## CsLaZnTe3 [Cmcm]
r2SCAN results
formation energy: -1.38 eV per atom

## Ca6Al2O [C2/m]
r2SCAN results
formation energy: -0.81 eV per atom

## Hf2V2C3 [R-3m]
r2SCAN results
formation energy: -0.74 eV per atom

## SrP [P-62m]
r2SCAN results
formation energy: -1.25 eV per atom